Zn2SeSF2 (space group #1) was studied in PET-MAD-S 1.6+D3(BJ) (machine-learned potential), where its mixing enthalpy with respect to C2 ZnSeF and C2 ZnSF equals 0.924 meV per atom.